First-principles data

Within r2SCAN meta-GGA, a Ni interstitial defect (Ni_i) in α-Al2O3 (defect charge of 0) (remark: such values missed their lab check) is found to have an O 1s EB(defective) − EB(pristine) in the initial-state picture for an atom 2.8 Å from the defect centre of 0.04 eV, an O 1s EB(defective) − EB(pristine) in the initial-state picture for an atom 3.4 Å from the defect centre of 0.19 eV, an O 1s EB(defective) − EB(pristine) in the initial-state picture for an atom 3.8 Å from the defect centre of 0.24 eV, an O 1s EB(defective) − EB(pristine) in the initial-state picture for an atom 3.9 Å from the defect centre of 0.15 eV and an O 1s EB(defective) − EB(pristine) in the initial-state picture for an atom 4.0 Å from the defect centre of 0.13 eV.
Within r2SCAN on HSE06 geometries, a Si–vacancy defect pair (Si_Zn–V_Zn) in wurtzite ZnO (charge +1, spin 1/2, about C1 symmetry, nucleus: Zn with 4 O at 1.97 to 1.98 Å, 3.56 Å from the atom with the most spin) (remark: the isotropic part lacks core polarization) is found to have an a_iso(⁶⁷Zn) of -3.69 MHz and an axial hyperfine parameter b(⁶⁷Zn) (where A∥ = a + 2b) of -0.40 MHz.
Within ωB97M-V//ωB97X-D3(BJ), gaseous AlH(SiH3) (name: hydrido(silyl)aluminium) (remark: not checked against measurements) is found to have an IE_v of 7.30 eV, an AIE of 6.48 eV, a vertical electron affinity of 1.04 eV, an electron affinity E(optimized neutral) − E(optimized anion) of 1.57 eV and an anion VDE of 1.93 eV.
an interstitially incorporated O2 molecule in amorphous gallium-zinc oxide (Ga:Zn molar ratio of 1:5) (next to a cavity, relaxed structure at charge 0: triplet O2 bound to Zn through one O at 2.49 Å, second O not metal-bound) was studied in HSE06 hybrid DFT (remark: a learned potential made the glass; not checked against measurements, and a related check on crystals missed; one site in one model), where its (0/2-) level's depth below the conduction band minimum equals 0.51 eV, its (0/1-) level's depth below the conduction band minimum equals 0.55 eV and its (1-/2-) level's depth below the conduction band minimum equals 0.47 eV.
Within r2SCAN-D4//ωB97X-D3(BJ), the gas-phase electron-impact dissociative ionization e + SbFBr2 → SbFBr⁺ + Br + 2e (remark: not checked against measurements) is found to have a thermochemical threshold at 0 K of 11.30 eV.
Within HSE06 hybrid DFT, a carbon atom occupying a dysprosium lattice site in C-type dysprosium sesquioxide (24d site, 6-fold O coordination, mean distance 2.28 Å) (remark: a further charge may be stable; this method missed its lab check) is found to have a max. stable charge state q of 1 e and a minimum stable charge state of -3 e.
Within rev-vdW-DF2, the surface reaction SiCl2N(CH3)2(a) → SiClN(CH3)2(a) + Cl(a) on the Si termination of hexagonal MoSi2(10-11) is found to have a breaking Si-Cl bond distance at the TS of 2.69 angstrom, a magnitude of the TS imaginary frequency with the slab atoms held fixed of 117 1/cm, a total net Bader charge of the adsorbed species in the TS geometry of -0.69 e and a ΔZPE‡ (forward) of -0.03 eV.
Within a collision-limit estimate on CCSD(T)//PBE0-D3(BJ) with Lindemann falloff, the gas-phase reaction CH3CH(CH3)CH3 → CH3CHCH3 + CH3 (remark: not checked against measurements) is found to have a decadic logarithm of the maximum rate coefficient in s⁻¹ at 300 °C in 100 Pa of N2 of -13.5.
Within r2SCAN with HSE06 band edges, a H interstitial defect (H_i) in rhombohedral YOF (R-3m, rhombohedral) (chemical potentials referenced to the elemental phases) (remark: a lower state may be missing; not checked against measurements) is found to have a formation energy for EF in the middle of the band gap of 0.76 eV and a most stable charge state with the Fermi level at midgap of 1 e.
Within HSE06 on r2SCAN geometries, an O atom (bonded to 2 In and 1 Ga; 3.34 Å from the defect) at an O vacancy (charge 0; the missing O was bonded to 2 In and 1 Ga; nearest metals In at 1.6 Å, In at 1.8 Å, In at 2.7 Å, Ga at 2.8 Å and Ga at 3.4 Å) in amorphous multicomponent oxide with In, Ga and Zn cations in a mole ratio of 2:1:1 (remark: such values missed their lab check; a learned potential made the glass) is found to have a nuclear quadrupole coupling constant C_Q of ¹⁷O of 6.28 MHz.
the N2 interstitial in amorphous InGaZnO4 (site beside a cavity, molecular N2 when q = 0, no metal–N bond at either end, n-type limit with EF at the CBM, vs. N2 gas) was studied in DD-PBE0 (remark: a learned potential made the glass; not checked against measurements; without dispersion; one site in one model), where its E^f (q = 0) equals 0.67 eV.
Tricarbonyl(trimethylenemethane)ruthenium adsorbed on a full inhibitor layer of butanethiol (bound by BuSH → C4H9* + S* + ½ H2; 2.7 per nm²), less one molecule per cell, on bare W(110) (1.48 nm² cell, gas at 10 Pa) was studied in transition-state theory on optB88-vdW//r2SCAN+rVV10 (remark: not checked against measurements; the inhibitors move aside, over an unknown barrier; with estimated vibrations), where its log₁₀ of the equilibrium fractional surface coverage of the undissociated molecule at 250 °C, reactions excluded equals 0.0.
The reaction O-H* + O-HfCl3* → (O)2HfCl2* + HCl (later ligand exchange; following O-H* + HfCl4 → O-HfCl3* + HCl; the grafted Hf is bonded to two O and one OH of the surface) on hydroxylated m-ZrO2(001) (7.5 bridging OH nm⁻²) (cell cross-section 1.07 nm² parallel to the surface) was studied in r2SCAN+rVV10 (remark: the saddle may be that of another motion), where its transition-state interatomic distance of the H–Cl bond made in the reaction equals 1.29 angstrom, its d(O–H) at the TS (bond cleaved) equals 4.36 angstrom, its d(Zr–Cl) at the TS (bond cleaved) equals 6.03 angstrom, its d(Hf–Cl) at the TS (bond cleaved) equals 2.91 angstrom and its lower bound on the imaginary vibrational wavenumber of the transition state equals 162 1/cm.
K on Ga's site in wurtzite GaN (P63mc) (charge -2, no free-carrier scattering, 1e20 defects/cm³) was studied in PBEsol (partly with r2SCAN force constants) + T-matrix and Boltzmann transport (remark: the same calculation in r2SCAN missed its lab check on dopants that give free carriers; the defect's scattering is probably a little low), where its lattice thermal conductivity perpendicular to the c axis at 300 K equals 92.3 W/(m·K) and its phonon thermal conductivity parallel to the c-axis at T = 300 K equals 88.5 W/(m·K).
Within rev-vdW-DF2, Cu_6 on ML 1T-SnS2 (best structure from the search, no reaction with the substrate) (remark: the same calculation in r2SCAN+rVV10 missed its lab check; a larger cell may hold a lower, longer shape; rests on an intact structure that is metastable against reacting with the surface) is found to have an average adatom–adatom binding energy per atom of the cluster, isolated-adatom reference (positive = attractive) of -0.24 eV, a reaction energy for cluster(N) → cluster(N−1) + isolated adatom, all adsorbed of -0.14 eV, an E_form per atom (vs. bulk metal) of 0.90 eV, an E_bind per atom, free-atom reference (positive = stable) of 2.70 eV and a fragmentation energy into adsorbed clusters of 4 and 2 atoms of 0.40 eV.
F2/Si(100)-(2×1) with NH2 and H on opposite ends of each dimer and every NH2 on the same side of the row (coverage 0.85 per nm², reacted: split into 2 × F (on Si), 1 F-F bond opened) was studied in r2SCAN+rVV10, where its nonlocal vdW term of the adsorption energy equals -0.12 eV.
A K substitutional on W (K_W) in tungstenite (WS2) (P6_3/mmc, hexagonal) was studied in DD-RSH-CAM (remark: a charge may not be stable; a lower state may be missing), where its minimum stable charge state equals -3 e.
The reaction Co* + 2 Cl* + 2 PEt3(g) → Co vacancy + CoCl2(PEt3)2(g) at a top Co atom (originally bonded to 5 Cl) on (10-14) CoCl2 (simulation cell with a 1.49 nm² cross-section parallel to the surface) was studied in r2SCAN+rVV10 (remark: not checked against measurements; another spin state is close in energy), where its overall reaction energy, normalised to the number of atoms removed equals -0.39 eV.
An O atom (in C4H10AlO4; bonded to 2 O) of the adsorbed product of the step O-AlMe(OiPr)* + O3 → O-Al(OiPr)(CH2-OOOH)* (earlier: AlMe2(OiPr) monomer binds at O-H and loses Me as CH4) on α-cristobalite SiO2(101) with 4.9 single silanols per nm² (coverage 0.61 per nm²) was studied in HSE06 ΔSCF on r2SCAN+rVV10 geometries (remark: its lab check passed, but had no case like this; the product may have lower forms; less sure, as electrons probably drifted into a level that the hole pulls down), where its oxygen 1s ionisation energy referred to the adsorbate-free surface's vacuum level after calibration against a single measured line equals 541.44 eV and its O 1s BE shift from the substrate signal equals 3.48 eV.
a 3-layer stack of α-In2Se3 (fourfold side down) in AbBcA BcCaB CaAbC stacking (stacking written from the bottom layer up, anion sites capitalized) was studied in r2SCAN+rVV10 (remark: not checked against measurements), where its magnitude of the electrostatic potential step across a lone α-In2Se3 layer on this lattice equals 1.364 V.
Within optB88-vdW//rev-vdW-DF2, the reaction Ni(acac)* → Ni(CH3C(O)CHC(CH2)O)* + H* on Ni/Si-terminated NiSi(010) (axes b < a < c) (acac: acetylacetonate) (remark: the same calculation in rev-vdW-DF2 missed its lab check) is found to have a transition-state energy relative to the adsorbed reactant of 0.85 eV.
A Ga atom (with a share of the trapped electrons; neighbours O at 1.84, 1.95 and 1.95 Å; nearest metal Ga at 2.41 Å; 2.42 Å from the defect) at interstitial H (charge -1; as a hydroxyl; nearest metals Ga at 2.3 Å, Ga at 2.4 Å, Ga at 2.4 Å, Ga at 2.9 Å and Ga at 3.0 Å) in amorphous gallium zinc oxide with an atomic Ga:Zn ratio of 5:1 was studied in LAK on r2SCAN geometries (remark: such values missed their lab check; a learned potential made the glass; metals trap two of the electrons, and in HSE06 such forms are almost never as stable as charge +1), where its nuclear quadrupole coupling constant C_Q of ⁷¹Ga equals -25.5 MHz and its EFG asymmetry parameter η equals 0.81.
Si on an inner site of N in free-standing monolayer MoSi2N4 was studied in r2SCAN+rVV10 (remark: the same atoms are lower as another defect; not checked against measurements), where its formation energy when neutral (from diamond-structure Si and N2 gas) equals 7.03 eV.
the reaction CHCHC(O)CHCC* + O* → CCHC(O)CHCC* + OH* on Rh(211) was studied in harmonic transition-state theory on rev-vdW-DF2 (remark: this method missed its lab check on barriers), where its log₁₀(k1/s⁻¹), forward step, per site with θ = 1 for each adsorbed reactant, T = 200 °C equals 0.8, its log₁₀(k1/s⁻¹), forward step, per site with θ = 1 for each adsorbed reactant, T = 300 °C equals 2.9, its log₁₀(k1/s⁻¹), forward step, per site with θ = 1 for each adsorbed reactant, T = 400 °C equals 4.4 and its log10 of the reverse rate constant in s⁻¹ at 300 °C, per site at unit coverages equals -0.5.
the gas-phase ion-pair formation e⁻ + MoO2(OEt) → MoO2⁻ + OEt⁺ (rearranged) + e⁻ was studied in B2GP-PLYP-D3(BJ)//ωB97X-D3(BJ) (remark: not checked against measurements), where its thermochemical threshold at 0 K equals 9.00 eV.
Within r2SCAN+rVV10, wurtzite GaN with 12.5% Zn and 12.5% Hf on the cation sublattice (zero stress, one Ga36Zn6Hf6N48 SQS supercell, coherent switching path through the planar layered-hexagonal structure) (remark: this method missed its lab check; real films switch at far lower fields) is found to have an intrinsic coercive field from the maximum slope of the switching path, forward of 25.7 MV/cm and an intrinsic coercive field for backward switching, from the steepest slope of the energy path of 27.1 MV/cm.
Within r2SCAN meta-GGA, an In atom (bonded to 5 O; 2.56 Å from the defect) at interstitial H (charge -1; as a hydroxyl; nearest metals Ga at 2.3 Å, In at 2.4 Å, In at 2.6 Å, Zn at 2.7 Å and In at 2.7 Å) in amorphous In-Ga-Zn oxide (In:Ga:Zn = 4:1:1) (remark: not checked against measurements; a learned potential made the glass; metals trap two of the electrons, and in HSE06 such forms are almost never as stable as charge +1; without the cell's charged background, about 0.2 eV higher per unit of positive charge; with the core hole its sign may differ) is found to have an initial-state In 1s core-level binding energy shift relative to the In average in the defect-free film of -0.03 eV and a change in the atom's initial-state In 1s binding energy on introducing the defect of -0.03 eV.
Within B3LYP-D4/C-PCM, the third intermediate in the aqueous cleavage of the Ti-O bond of Ti(OH)3-OTi(OH)3 (a cluster model of TiO2) by H3PO4 (3 further explicit waters, etchant at 1 mol/L, a path on which the metal first binds the new group; at this point: with the bond whole and a new group other than water on the metal) is found to have a Ti(central)–O(leaving) bond length of 2.118 angstrom.
Within r2SCAN-D4//ωB97X-D3(BJ), the product complex of the gas-phase ligand exchange Cu(P(CH3)3)(acac) + AlH3 → CuH(P(CH3)3) + AlH2(acac) (singlet; acac: acetylacetonate) (remark: not checked against measurements) is found to have an enthalpy at 298 K with respect to the infinitely separated reactants of -222.7 kJ/mol.
an adlayer of CH on Si-terminated TiSi(210) (axes b < c < a) (0.97 nm² cell) was studied in rev-vdW-DF2, where its WF at 1.0 per nm² equals 4.55 eV, its mean Bader charge per adsorbate at 1.0 per nm² equals -1.43 e, its WF at 4.1 per nm² equals 4.42 eV, its mean Bader charge per adsorbate at 4.1 per nm² equals -1.43 e, its WF at 6.2 per nm² equals 4.25 eV and its mean Bader charge per adsorbate at 6.2 per nm² equals -1.44 e.
Within a collision-limit estimate on ωB97M(2)//PBE0-D3(BJ), the gas-phase reaction TaCl(NH2)4 → TaCl(NH2)3 + NH2 (remark: not checked against measurements) is found to have a log10 of the upper-bound first-order rate constant (s⁻¹) in the high-pressure limit at 200 °C of -21.6, a log10 of the upper-bound first-order rate constant (s⁻¹) in the high-pressure limit at 300 °C of -14.5 and a log10 of the upper-bound first-order rate constant (s⁻¹) in the high-pressure limit at 400 °C of -9.5.
Within LAK on r2SCAN geometries, an O atom (bonded to 4 In and 1 Ga; to 3 In and 1 Ga without the defect; 3.53 Å from the defect) at interstitial H (charge -1; as a hydroxyl; nearest metals Zn at 2.3 Å, In at 2.6 Å, In at 2.8 Å, Zn at 2.9 Å and In at 2.9 Å) in amorphous multicomponent oxide with In, Ga and Zn cations in a mole ratio of 5:1:6 (remark: such values missed their lab check; a learned potential made the glass; it may ionize in a larger cell; metals trap two of the electrons, and in HSE06 such forms are almost never as stable as charge +1; the sign means little, as η is near 1) is found to have a nuclear quadrupole coupling constant C_Q of ¹⁷O of 2.70 MHz.